[DFT-r2SCAN] amorphous InZnO_x (In/Zn = 1/1), O atom (bonded to 2 In and 2 Zn; to 2 In and 1 Zn without the defect; 3.44 Å from the defect) at an O vacancy holding one H (charge +1; as H on metal; the missing O was bonded to 3 In and 1 Zn; nearest metals In at 2.0 Å, In at 2.3 Å, In at 2.5 Å, Zn at 2.6 Å and Zn at 2.6 Å) (remark: not checked against measurements; a learned potential made the glass; without the cell's charged background, about 0.2 eV higher per unit of positive charge; with the core hole its sign may differ): initial-state O 1s binding-energy shift (relative to its element's mean in the defect-free film) = 0.02 eV, initial-state O 1s binding-energy shift (relative to the same atom without the defect) = 0.42 eV
[DFT-r2SCAN] amorphous In-Ga-Zn oxide (In:Ga:Zn = 1:3:2), O atom (bonded to 2 In and 2 Ga; 3.92 Å from the defect) at an O vacancy (charge 0; the missing O was bonded to 1 In, 1 Ga and 1 Zn; nearest metals Zn at 1.5 Å, Ga at 1.6 Å, In at 2.5 Å, Ga at 3.1 Å and Ga at 3.1 Å) (remark: not checked against measurements; a learned potential made the glass; with the core hole its sign may differ): initial-state O 1s binding-energy shift (relative to its element's mean in the defect-free film) = 0.40 eV, initial-state O 1s binding-energy shift (relative to the same atom without the defect) = -0.02 eV
[DFT-r2SCAN] amorphous 2:1:3 indium-gallium-zinc oxide, O atom (bonded to 3 In; to 3 In and 1 Zn without the defect; 2.41 Å from the defect) at an O vacancy holding one H (charge -1; as H on metal; the missing O was bonded to 1 In, 2 Ga and 1 Zn; nearest metals Ga at 1.3 Å, In at 1.7 Å, Zn at 2.7 Å, Ga at 3.1 Å and Zn at 3.3 Å) (remark: not checked against measurements; a learned potential made the glass; metals trap two of the electrons, and in HSE06 such forms are almost never as stable as charge +1; without the cell's charged background, about 0.2 eV higher per unit of positive charge; with the core hole its sign may differ): initial-state O 1s binding-energy shift (relative to its element's mean in the defect-free film) = -0.35 eV, initial-state O 1s binding-energy shift (relative to the same atom without the defect) = -0.54 eV
[DFT-r2SCAN] am-InGaZnO₄, O atom (neighbours Zn at 1.94 Å (which has 5 O), Ga at 2.00 Å (5 O), Zn at 2.05 Å (4 O), In at 2.11 Å (6 O); 2.43 Å from the defect) at interstitial H (charge -1; as H on metal; nearest metals Zn at 1.7 Å, Ga at 1.9 Å, In at 3.0 Å, In at 3.3 Å and Zn at 3.4 Å) (remark: not checked against measurements; a learned potential made the glass; usually not the lowest form at this charge; without the cell's charged background, about 0.2 eV higher per unit of positive charge; with the core hole its sign may differ): initial-state O 1s binding-energy shift (relative to its element's mean in the defect-free film) = -0.43 eV, initial-state O 1s binding-energy shift (relative to the same atom without the defect) = -0.80 eV
[DFT-r2SCAN] amorphous GaZnO_x (Ga/Zn = 1/5), O atom (bonded to 4 Zn; 3.21 Å from the defect) at interstitial H (charge -1; as a hydroxyl; nearest metals Zn at 2.2 Å, Ga at 2.3 Å, Zn at 2.5 Å, Zn at 2.6 Å and Zn at 2.7 Å) (remark: not checked against measurements; a learned potential made the glass; metals trap two of the electrons, and in HSE06 such forms are almost never as stable as charge +1; includes a lasting rearrangement of the glass; without the cell's charged background, about 0.2 eV higher per unit of positive charge; with the core hole its sign may differ): initial-state O 1s binding-energy shift (relative to its element's mean in the defect-free film) = -0.05 eV, initial-state O 1s binding-energy shift (relative to the same atom without the defect) = -0.01 eV
[DFT-r2SCAN] amorphous InGaO_x (In/Ga = 3/1), O atom (neighbours In at 2.02 Å (which has 4 O), In at 2.06 Å (6 O), In at 2.22 Å (6 O); 3.05 Å from the defect) at an O vacancy holding one H (charge +1; as H on metal; the missing O was bonded to 3 In and 1 Ga; nearest metals Ga at 1.8 Å, In at 2.3 Å, In at 2.4 Å, In at 2.8 Å and In at 3.7 Å) (remark: not checked against measurements; a learned potential made the glass; without the cell's charged background, about 0.2 eV higher per unit of positive charge; with the core hole its sign may differ): initial-state O 1s binding-energy shift (relative to its element's mean in the defect-free film) = 0.45 eV, initial-state O 1s binding-energy shift (relative to the same atom without the defect) = 0.15 eV
[DFT-r2SCAN] amorphous 1:1:4 indium-gallium-zinc oxide, O atom (bonded to 1 In and 2 Zn; to 2 In and 2 Zn without the defect; 3.30 Å from the defect) at an O vacancy holding one H (charge +1; as H on metal; the missing O was bonded to 1 In, 1 Ga and 1 Zn; nearest metals In at 1.8 Å, Zn at 2.5 Å, Ga at 2.6 Å, In at 3.2 Å and Zn at 3.4 Å) (remark: not checked against measurements; a learned potential made the glass; without the cell's charged background, about 0.2 eV higher per unit of positive charge; with the core hole its sign may differ): initial-state O 1s binding-energy shift (relative to its element's mean in the defect-free film) = 0.12 eV, initial-state O 1s binding-energy shift (relative to the same atom without the defect) = 0.03 eV
[DFT-r2SCAN] amorphous 4:2:3 indium-gallium-zinc oxide, O atom (bonded to 2 In and 2 Ga; 3.36 Å from the defect) at interstitial H (charge +1; as a hydroxyl; nearest metals Zn at 2.3 Å, Zn at 2.4 Å, In at 2.7 Å, In at 2.8 Å and Ga at 2.9 Å) (remark: not checked against measurements; a learned potential made the glass; the structure isn't a minimum in HSE06; includes a lasting rearrangement of the glass; without the cell's charged background, about 0.2 eV higher per unit of positive charge; with the core hole its sign may differ): initial-state O 1s binding-energy shift (relative to its element's mean in the defect-free film) = 0.41 eV, initial-state O 1s binding-energy shift (relative to the same atom without the defect) = 0.04 eV
[DFT-r2SCAN] amorphous Ga-Zn oxide (Ga:Zn = 5:1), O atom (bonded to 3 Ga; 2.83 Å from the defect) at interstitial H (charge -1; as a hydroxyl; nearest metals Zn at 2.4 Å, Ga at 2.4 Å, Ga at 2.9 Å, Ga at 3.1 Å and Ga at 3.6 Å) (remark: not checked against measurements; a learned potential made the glass; metals trap two of the electrons, and in HSE06 such forms are almost never as stable as charge +1; includes a lasting rearrangement of the glass; without the cell's charged background, about 0.2 eV higher per unit of positive charge; with the core hole its sign may differ): initial-state O 1s binding-energy shift (relative to its element's mean in the defect-free film) = -0.04 eV, initial-state O 1s binding-energy shift (relative to the same atom without the defect) = 0.00 eV
[DFT-r2SCAN] amorphous InZnO_x (In/Zn = 1/2), O atom (neighbours Zn at 1.96 Å (which has 4 O), In at 2.07 Å (4 O), In at 2.12 Å (6 O), Zn at 2.49 Å (4 O); 2.58 Å from the defect) at interstitial H (charge -1; as H on metal; nearest metals Zn at 1.7 Å, Zn at 1.8 Å, In at 2.1 Å, Zn at 3.1 Å and Zn at 3.7 Å) (remark: not checked against measurements; a learned potential made the glass; usually not the lowest form at this charge; without the cell's charged background, about 0.2 eV higher per unit of positive charge; with the core hole its sign may differ): initial-state O 1s binding-energy shift (relative to its element's mean in the defect-free film) = -0.06 eV, initial-state O 1s binding-energy shift (relative to the same atom without the defect) = -0.82 eV
[DFT-r2SCAN] am-In₂O₃, O atom (bonded to 3 In; 3.90 Å from the defect) at interstitial H (charge -1; as H on metal; nearest metals In at 1.7 Å, In at 2.0 Å, In at 3.0 Å, In at 3.1 Å and In at 3.1 Å) (remark: not checked against measurements; a learned potential made the glass; usually not the lowest form at this charge; includes a lasting rearrangement of the glass; without the cell's charged background, about 0.2 eV higher per unit of positive charge; with the core hole its sign may differ): initial-state O 1s binding-energy shift (relative to its element's mean in the defect-free film) = -0.16 eV, initial-state O 1s binding-energy shift (relative to the same atom without the defect) = 0.04 eV
[DFT-r2SCAN] amorphous InGaO_x (In/Ga = 2/1), O atom (bonded to 3 In and 1 Ga; 2.97 Å from the defect) at an O vacancy holding two H (charge +2; as one H on metal and a hydroxyl; the missing O was bonded to 4 In; nearest metals In at 2.1 Å, In at 2.2 Å, In at 2.3 Å, In at 2.6 Å and In at 3.6 Å) (remark: not checked against measurements; a learned potential made the glass; without the cell's charged background, about 0.2 eV higher per unit of positive charge; with the core hole its sign may differ): initial-state O 1s binding-energy shift (relative to its element's mean in the defect-free film) = 0.13 eV, initial-state O 1s binding-energy shift (relative to the same atom without the defect) = 0.03 eV
[DFT-r2SCAN] amorphous 2:3:1 indium-gallium-zinc oxide, O atom (bonded to 1 In and 2 Ga; to 1 In and 3 Ga without the defect; 3.27 Å from the defect) at interstitial H (charge +1; as a hydroxyl; nearest metals Ga at 2.6 Å, Zn at 2.6 Å, Ga at 2.6 Å, Ga at 2.9 Å and Ga at 3.3 Å) (remark: not checked against measurements; a learned potential made the glass; without the cell's charged background, about 0.2 eV higher per unit of positive charge; with the core hole its sign may differ): initial-state O 1s binding-energy shift (relative to its element's mean in the defect-free film) = -0.07 eV, initial-state O 1s binding-energy shift (relative to the same atom without the defect) = 0.19 eV
[DFT-r2SCAN] amorphous 2:1:2 indium-gallium-zinc oxide, O atom (bonded to 1 In and 3 Zn; 3.31 Å from the defect) at an O vacancy (charge +2; the missing O was bonded to 3 In; nearest metals In at 2.2 Å, In at 2.9 Å, In at 3.0 Å, Zn at 3.1 Å and Ga at 3.6 Å) (remark: not checked against measurements; a learned potential made the glass; without the cell's charged background, about 0.2 eV higher per unit of positive charge; with the core hole its sign may differ): initial-state O 1s binding-energy shift (relative to its element's mean in the defect-free film) = -0.35 eV, initial-state O 1s binding-energy shift (relative to the same atom without the defect) = -0.08 eV
[DFT-r2SCAN] am-Ga₂O₃, O atom (bonded to 3 Ga; 3.18 Å from the defect) at an O vacancy (charge 0; the missing O was bonded to 3 Ga; nearest metals Ga at 1.5 Å, Ga at 1.7 Å, Ga at 2.0 Å, Ga at 2.8 Å and Ga at 3.1 Å) (remark: not checked against measurements; a learned potential made the glass; with the core hole its sign may differ): initial-state O 1s binding-energy shift (relative to its element's mean in the defect-free film) = 0.04 eV, initial-state O 1s binding-energy shift (relative to the same atom without the defect) = -0.09 eV
[DFT-r2SCAN] amorphous 3:1:2 indium-gallium-zinc oxide, O atom (bonded to 4 In; 3.18 Å from the defect) at an O vacancy holding one H (charge -1; as H on metal; the missing O was bonded to 3 In and 1 Zn; nearest metals Zn at 1.7 Å, In at 2.1 Å, In at 2.4 Å, In at 2.5 Å and In at 3.5 Å) (remark: not checked against measurements; a learned potential made the glass; it may ionize in a larger cell; metals trap two of the electrons, and in HSE06 such forms are almost never as stable as charge +1; without the cell's charged background, about 0.2 eV higher per unit of positive charge; with the core hole its sign may differ): initial-state O 1s binding-energy shift (relative to its element's mean in the defect-free film) = 0.12 eV, initial-state O 1s binding-energy shift (relative to the same atom without the defect) = -0.25 eV
[DFT-r2SCAN] amorphous InZnO_x (In/Zn = 2/1), O atom (neighbours Zn at 2.01 Å (which has 4 O), In at 2.11 Å (5 O), In at 2.11 Å (6 O); 2.48 Å from the defect) at an O vacancy holding one H (charge -1; as H on metal; the missing O was bonded to 3 In and 1 Zn; nearest metals Zn at 1.8 Å, In at 1.8 Å, In at 2.2 Å, Zn at 2.9 Å and In at 3.2 Å) (remark: not checked against measurements; a learned potential made the glass; it may ionize in a larger cell; metals trap two of the electrons, and in HSE06 such forms are almost never as stable as charge +1; without the cell's charged background, about 0.2 eV higher per unit of positive charge; with the core hole its sign may differ): initial-state O 1s binding-energy shift (relative to its element's mean in the defect-free film) = -0.70 eV, initial-state O 1s binding-energy shift (relative to the same atom without the defect) = -0.73 eV
[DFT-r2SCAN] amorphous 1:2:1 indium-gallium-zinc oxide, O atom (bonded to 3 Ga; 2.49 Å from the defect) at interstitial H (charge -1; as a hydroxyl; nearest metals Ga at 2.5 Å, Ga at 2.6 Å, Ga at 2.9 Å, Ga at 3.0 Å and Zn at 3.2 Å) (remark: not checked against measurements; a learned potential made the glass; metals trap two of the electrons, and in HSE06 such forms are almost never as stable as charge +1; without the cell's charged background, about 0.2 eV higher per unit of positive charge; with the core hole its sign may differ): initial-state O 1s binding-energy shift (relative to its element's mean in the defect-free film) = 0.40 eV, initial-state O 1s binding-energy shift (relative to the same atom without the defect) = -0.26 eV
[DFT-r2SCAN] amorphous 1:1:2 indium-gallium-zinc oxide, O atom (neighbours Zn at 1.92 Å (which has 4 O), In at 2.13 Å (5 O), Ga at 2.16 Å (4 O), In at 2.21 Å (6 O); 2.45 Å from the defect) at an O vacancy (charge 0; the missing O was bonded to 2 Ga and 1 Zn; nearest metals Ga at 1.6 Å, Ga at 1.6 Å, Zn at 2.4 Å, Zn at 3.2 Å and Zn at 3.6 Å) (remark: not checked against measurements; a learned potential made the glass; with the core hole its sign may differ): initial-state O 1s binding-energy shift (relative to its element's mean in the defect-free film) = 0.49 eV, initial-state O 1s binding-energy shift (relative to the same atom without the defect) = 0.52 eV
[DFT-r2SCAN] amorphous 3:1:1 indium-gallium-zinc oxide, O atom (bonded to 2 In, 1 Ga and 1 Zn; 3.21 Å from the defect) at an O vacancy holding one H (charge +1; as H on metal; the missing O was bonded to 2 In and 2 Zn; nearest metals Zn at 1.8 Å, In at 2.2 Å, Zn at 2.6 Å, In at 3.1 Å and Ga at 3.1 Å) (remark: not checked against measurements; a learned potential made the glass; without the cell's charged background, about 0.2 eV higher per unit of positive charge; with the core hole its sign may differ): initial-state O 1s binding-energy shift (relative to its element's mean in the defect-free film) = 0.44 eV, initial-state O 1s binding-energy shift (relative to the same atom without the defect) = 0.22 eV
[DFT-r2SCAN] amorphous In-Ga-Zn oxide (In:Ga:Zn = 2:1:1), O atom (bonded to 1 In, 1 Ga and 1 Zn; 3.30 Å from the defect) at an O vacancy (charge +2; the missing O was bonded to 1 In, 1 Ga and 2 Zn; nearest metals Zn at 1.9 Å, In at 2.4 Å, Zn at 2.8 Å, Ga at 2.8 Å and Ga at 3.6 Å) (remark: not checked against measurements; a learned potential made the glass; includes a lasting rearrangement of the glass; without the cell's charged background, about 0.2 eV higher per unit of positive charge; with the core hole its sign may differ): initial-state O 1s binding-energy shift (relative to its element's mean in the defect-free film) = 0.22 eV, initial-state O 1s binding-energy shift (relative to the same atom without the defect) = 0.02 eV
[DFT-r2SCAN] amorphous GaZnO_x (Ga/Zn = 1/1), O atom (bonded to 1 Ga and 2 Zn; 2.99 Å from the defect) (the higher in shift of 2 such) at an O vacancy holding one H (charge -1; as H on metal; the missing O was bonded to 2 Ga and 2 Zn; nearest metals Zn at 1.9 Å, Ga at 2.1 Å, Ga at 2.1 Å, Zn at 2.2 Å and Zn at 3.2 Å) (remark: not checked against measurements; a learned potential made the glass; metals trap two of the electrons, and in HSE06 such forms are almost never as stable as charge +1; without the cell's charged background, about 0.2 eV higher per unit of positive charge; with the core hole its sign may differ): initial-state O 1s binding-energy shift (relative to its element's mean in the defect-free film) = -0.18 eV, initial-state O 1s binding-energy shift (relative to the same atom without the defect) = 0.04 eV
[DFT-r2SCAN] amorphous In-Zn oxide (In:Zn = 1:3), O atom (bonded to 2 In and 1 Zn; 2.87 Å from the defect) at interstitial H (charge -1; as H on metal; nearest metals Zn at 1.6 Å, Zn at 1.7 Å, Zn at 2.6 Å, Zn at 2.6 Å and Zn at 2.8 Å) (remark: not checked against measurements; a learned potential made the glass; usually not the lowest form at this charge; includes a lasting rearrangement of the glass; without the cell's charged background, about 0.2 eV higher per unit of positive charge; with the core hole its sign may differ): initial-state O 1s binding-energy shift (relative to its element's mean in the defect-free film) = -0.20 eV, initial-state O 1s binding-energy shift (relative to the same atom without the defect) = 0.29 eV
[DFT-r2SCAN] amorphous 5:1:3 indium-gallium-zinc oxide, O atom (bonded to 3 In and 1 Zn; 3.74 Å from the defect) at interstitial H (charge -1; as H on metal; nearest metals Zn at 1.7 Å, In at 2.0 Å, In at 3.0 Å, Zn at 3.1 Å and In at 3.5 Å) (remark: not checked against measurements; a learned potential made the glass; usually not the lowest form at this charge; without the cell's charged background, about 0.2 eV higher per unit of positive charge; with the core hole its sign may differ): initial-state O 1s binding-energy shift (relative to its element's mean in the defect-free film) = 0.01 eV, initial-state O 1s binding-energy shift (relative to the same atom without the defect) = -0.08 eV
[DFT-r2SCAN] amorphous InGaO_x (In/Ga = 1/1), O atom (neighbours Ga at 1.80 Å (which has 4 O), In at 2.14 Å (6 O), In at 2.22 Å (6 O)), defect-free, quenched sample 4 (remark: not checked against measurements; a learned potential made the glass): initial-state O 1s binding-energy shift (relative to its element's mean in the defect-free film) = -0.63 eV
[DFT-r2SCAN] amorphous 1:3:6 indium-gallium-zinc oxide, O atom (bonded to 1 In, 1 Ga and 1 Zn; 2.53 Å from the defect) at interstitial H (charge -1; as H on metal; nearest metals Ga at 1.6 Å, In at 2.4 Å, Zn at 2.9 Å, Ga at 2.9 Å and Ga at 3.0 Å) (remark: not checked against measurements; a learned potential made the glass; usually not the lowest form at this charge; without the cell's charged background, about 0.2 eV higher per unit of positive charge; with the core hole its sign may differ): initial-state O 1s binding-energy shift (relative to its element's mean in the defect-free film) = -0.69 eV, initial-state O 1s binding-energy shift (relative to the same atom without the defect) = -0.02 eV